Calculated properties

cubic SrTiO3 (Pm-3m) with F on 4.17% of the O sites (2.1×10²¹ cm⁻³), periodic array of neutral dopants, at the undoped r2SCAN lattice, no spin-orbit coupling by HSE06 on r2SCAN geometries (remark: not checked against measurements; forms that distort the whole host were lower) → dopant scattering potential for electrons (rms matrix element times cell volume, between states 0.80 Å⁻¹ apart and 0.09 eV from the band edge) 19 eV Å³
α-alumina, Ta at an interstitial site, μ$_{tot}$(q = +2) = 1 μB, μ$_{tot}$(q = +1) = 2 μB by HISS + one-dimensional multiphonon theory with HSE06 coupling (remark: one charge is never the lowest (negative U); other routes probably dominate; such values missed their lab check badly, and real capture can be far faster) → direct multiphonon capture cross-section at 300 K (electron capture at charge +2) 7.7e-22 cm²
TiSi (titanium monosilicide) (space group #62), I$_{i}$ migration, resting state I_Si plus kicked-out Si, rate-limiting saddle of three-dimensional migration, CN = 3 Si + 4 Ti, off-lattice host Ti by DFT (r2SCAN) → vibrational energy ħω of I in the fixed host (lower of two modes across the path) 23 meV, vibrational energy ħω of I in the fixed host (higher of two modes across the path) 34 meV
H interstitial near the SiO$_2$/GaN(1-100) interface, depth 1.3 Å in GaN from interface 2, N-bonded (1) at charge +1, Ga-bonded (3) at charge -1 by hybrid DFT (HSE06) (remark: one site in one model; a metastable level; the H stays a proton, with its electrons on the stack's own atoms; this method missed its lab check) → vertical level above valence band of GaN (charge 0 to +1) 1.74 eV, relaxation energy after the vertical transition (charge 0 to +1) 1.37 eV, mass-weighted displacement ΔQ between the charge states (+1/0) 4.8 amu^½ Å
the reaction HCHO* → CH2* + O* on Mo(110) precovered with 1.8 CH2CHCHCH2 per nm², 1.12 nm² cell by rev-vdW-DF2 (remark: this method missed its lab check on clean surfaces' barriers; the layer has a lower arrangement that the search missed) → activation barrier from the adsorbed reactant 0.45 eV, reverse activation barrier from the separately adsorbed products 2.04 eV, energy of the transition state less that on the clean surface, both relative to the gas 0.00 eV
IrAl (space group Pm-3m), Pd migration by the vacancy mechanism, on Ir's site, paired with a vacancy of Ir by RPBE on r2SCAN geometries (remark: not checked against measurements) → solute-vacancy binding energy (positive if they attract) -0.04 eV
HfI$_4$ adsorbed on HfN(100) exposing both Hf and N atoms by detailed balance with unit sticking on optB88-vdW//rev-vdW-DF2 (remark: the same calculation in rev-vdW-DF2 missed its lab check on binding energies) → log10 of the desorption rate constant in s⁻¹ (200 °C) -33.6, log10 of the desorption rate constant in s⁻¹ (300 °C) -24.6, log10 of the desorption rate constant in s⁻¹ (400 °C) -18.3
B-Nb2O5 (space group C2/c), Rh on Nb's site by DD-RSH-CAM → zero phonon line (hole capture at charge -2) 2.42 eV, relaxation energy (hole capture at charge -2) 1.02 eV, mean phonon energy (hole capture at charge -2) 70 meV, lower bound on the Huang Rhys factor (hole capture at charge -2) 14.6, classical barrier to nonradiative capture (hole capture at charge -2) 0.48 eV, emission peak if radiative (hole capture at charge -2) 1.40 eV
reaction Co(tmeda)Cl2* → Co(CH3N(CH2)CH2CH2N(CH3)CH3)Cl2* + H* on Si-terminated CoSi2(111) precovered with 6.1 I per nm², 1.49 nm² cell, tmeda: tetramethylethylenediamine by harmonic transition-state theory on r2SCAN+rVV10//rev-vdW-DF2 (remark: the same calculation in rev-vdW-DF2 missed its lab check on clean surfaces' barriers; an adsorbed state may be short-lived; the layer rearranges into a higher form than its reference, and a lower one may exist; the search may have missed a lower arrangement of the layer; the barrier may be too low, as DFT didn't follow the whole path; may be too fast, as any rise to the separated fragments isn't counted) → log10 of the forward rate constant in s⁻¹ (200 °C) 8.2, log10 of the forward rate constant in s⁻¹ (300 °C) 9.0, log10 of the forward rate constant in s⁻¹ (400 °C) 9.6
amorphous phase of In-Ga-Zn-O with 3:1:1 cation stoichiometry, O atom (neighbours Zn at 1.94 Å (which has 4 O), Zn at 1.95 Å (5 O), In at 2.08 Å (6 O), In at 2.45 Å (6 O)), quenched structure 6, no defects, broadening of 1 eV, energy axis shifted so the ZnO peak matches experiment by r2SCAN with half a core hole (remark: such values missed their lab check; a learned potential made the glass) → onset of the O K-edge absorption (where the cross-section reaches 0.25 Mb) 531.36 eV, centroid of the O K-edge absorption (over 528 to 548 eV) 538.65 eV, peak energy of the O K-edge absorption (1st of 4 peaks) 533.2 eV, peak energy of the O K-edge absorption (2nd of 4 peaks) 535.4 eV, peak energy of the O K-edge absorption (3rd of 4 peaks) 537.6 eV, peak energy of the O K-edge absorption (4th of 4 peaks) 541.4 eV
the reaction Pt(cyclo[CCHCHCHCH])(CH3)3* → Pt(CH3)3* + cyclo[CCHCHCHCH]* on Pt(111) by harmonic transition-state theory on optB88-vdW//rev-vdW-DF2 (remark: the same calculation in rev-vdW-DF2 missed its lab check on barriers; an adsorbate's ring lies on the surface, and has nearly left its metal; a pose with a barely broken bond is lower; the saddle has no imaginary mode on a rigid slab) → log10 of the forward rate constant in s⁻¹ (200 °C) 11.0, log10 of the forward rate constant in s⁻¹ (300 °C) 11.5, log10 of the forward rate constant in s⁻¹ (400 °C) 11.7
W (tungsten) (space group #229), ordered substitutional alloy with Hf occupying 1/16 of the W sites, uncharged W$_{15}$Hf ordered cell, symmetry Pm-3m, pulled along [100] under uniaxial stress by DFT (r2SCAN) → transverse strain (along [010], at 1% tensile strain) -0.3 %, transverse strain (along [010], at 2.5% tensile strain) -0.6 %, transverse strain (along [010], at 5% tensile strain) -1.3 %, transverse strain (along [010], at 7.5% tensile strain) -2.0 %, transverse strain (along [010], at 10% tensile strain) -2.7 %, transverse strain (along [010], at 12.5% tensile strain) -3.4 %
bare Ru(0001) surface, band of the antisymmetric deformation of CH3 bonded to N (the lower in wavenumber of 2 such; 2 modes per cell) at the reacting site before the step NMe2* → NMe* + CH3* (earlier: NMe2 is adsorbed alone), supercell cross-section 1.0 nm² by rev-vdW-DF2 (remark: such values missed their lab check in r2SCAN+rVV10) → harmonic wavenumber (intensity-weighted mean) 1325 cm-1
ordered Hf$_{0.5}$Zr$_{0.5}$O$_2$ (space group #7), Ta–Y defect pair (Ta$_{Hf}$–Y$_{Hf}$), ordered alloy, lowest-energy configuration for each charge state by DFT (r2SCAN) (remark: not checked against measurements) → relaxation volume (charge -1, Fermi level at the valence band top) 5.5 Å³, relaxation volume (charge -1, Fermi level at the conduction band bottom) 3.4 Å³
Zr in place of Hf at the 180° domain wall on (010) in polar orthorhombic (Pca21) HfO2, with the tetragonal pattern kept and the polar layers in register, at -2% biaxial strain across the polar axis, charge 0, defect at (0, 0, 0) of the non-polar parent's cell, one defect per 52 Å² of wall by HSE06 on r2SCAN+rVV10 geometries (remark: not checked against measurements) → binding energy to the wall (positive if they attract) 0.026 eV, size of its energy difference between the two domains 0.001 eV
cubic diamond (carbon), Mg–vacancy defect pair (Mg$_{C}$–V$_{C}$), charge -1, spin 3/2, about C2h symmetry, nucleus: C with 4 C at 1.54 to 1.55 Å, 2.42 Å from the atom with the most spin, mean of 4 alike by hybrid DFT (HSE06) (remark: the ground state is unsure) → principal ¹³C hyperfine value (smallest in size) 6.51 MHz, principal ¹³C hyperfine value (middle in size) 6.54 MHz, principal ¹³C hyperfine value (largest in size) 10.8 MHz, core-polarization part of the isotropic ¹³C hyperfine coupling -1.29 MHz
α-cristobalite SiO$_2$(101) with a single-silanol density of 4.9 nm⁻², band of the O-H stretch of weakly hydrogen-bonded OH bonded to Si (the higher in wavenumber of 2 such; one mode per cell) at the reacting site after the step O-H* + RuCpEt(CO)2 → O-Ru(C5H5)(CO)2* + C2H6, supercell cross-section 1.6 nm² by r2SCAN+rVV10 (remark: not checked against measurements; the product may have lower forms) → infrared intensity (per cell, field normal to the surface) 57 km/mol
amorphous phase of In-Ga-Zn-O with 1:2:1 cation stoichiometry, Ga atom (bonded to 6 O at 1.90 to 2.29 Å), defect-free, melt-quenched sample 8 by LAK on r2SCAN geometries (remark: such values missed their lab check; a learned potential made the glass) → quadrupole coupling C_Q of ⁷¹Ga 22.2 MHz
TiC (space group Fm-3m), Hf migration by the vacancy mechanism, on Ti's site, paired with a vacancy of Ti, rich limits set by the pure elements or spontaneous vacancies, ignoring other compounds by RPBE on r2SCAN geometries (remark: the same calculation in r2SCAN missed its lab check; a lower path may be missing; diffusion in real samples may be far faster) → activation energy of diffusion with equilibrium vacancies (Ti-rich) 9.76 eV, activation energy of diffusion with equilibrium vacancies (C-rich) 9.26 eV
gaseous Ti(NMe2)2, name: bis(dimethylamido)titanium by binary-encounter-Bethe (BEB) theory on G0W0 levels//ωB97X-D3(BJ) (remark: not checked against measurements) → total electron-impact ionization cross section at 50 eV 21.9 Å², total electron-impact ionization cross section at 70 eV 23.0 Å², total electron-impact ionization cross section at 100 eV 22.2 Å², total electron-impact ionization cross section at 200 eV 17.6 Å², total electron-impact ionization cross section at 500 eV 10.3 Å², total electron-impact ionization cross section at 1000 eV 6.25 Å²
amorphous In-Ga-Zn oxide (In:Ga:Zn = 1:3:6), O atom (bonded to 3 Zn; 3.21 Å from the defect) at an O vacancy (charge +2; the missing O was bonded to 4 Zn; nearest metals Zn at 2.4 Å, Zn at 2.8 Å, Zn at 3.0 Å, Zn at 3.1 Å and Ga at 3.6 Å) by HSE06 on r2SCAN geometries (remark: such values missed their lab check; a learned potential made the glass; includes a lasting rearrangement of the glass) → quadrupole coupling C_Q of ¹⁷O 5.60 MHz
Si–N bond cleavage in Si(NHSiH$_3$)$_2$F-NHSiH$_3$ (silicon nitride cluster model) via acid hydrolysis with aqueous H$_3$O⁺, 3 additional explicit H₂O, etchant at 1 mol L⁻¹, associative reaction path by r2SCAN-D4/SMD//B3LYP-D4 (remark: this method missed its lab check; in ωB97M-V/SMD it lies below a neighboring minimum, so is no barrier from that side) → Gibbs energy of the second transition state relative to the separated reactants (H transfer, 25 °C) 23.0 kJ/mol, Gibbs energy of the third transition state relative to the separated reactants (H transfer, 25 °C) 18.1 kJ/mol
cluster of 4 niobium atoms on a bare (10-10)-oriented wurtzite ZnO substrate, lowest total energy among the structures sampled, no cluster-surface reaction by r2SCAN+rVV10 (remark: this method missed its lab check; rests on an intact structure that is metastable against reacting with the surface; the flat form isn't level) → binding energy per atom against isolated adatoms (positive if bound) 1.39 eV, energy to detach one atom as an isolated adatom 1.60 eV, energy per atom relative to the bulk metal 1.94 eV, binding energy per atom against free atoms (positive if bound) 4.82 eV, energy to split into adsorbed clusters of 2 and 2 atoms 1.26 eV
clean GaN(10-10) slab, surface N atom (bonded to 3 Ga, and to Ti of the adsorbate; 0.1 Å above the adsorbate-free surface's top heavy atom) beside intact adsorbed Ti(NMe2)4, surface coverage 1.01 nm⁻² by HSE06 ΔSCF on r2SCAN+rVV10 geometries (remark: its lab check passed, but had no case like this; partly dissociated, with a bond stretched by over 18%) → core-level N 1s binding energy (from the vacuum level of the adsorbate-free surface, calibrated to one measured line) 401.64 eV, core-level N 1s binding-energy shift (relative to the substrate's own line) -0.15 eV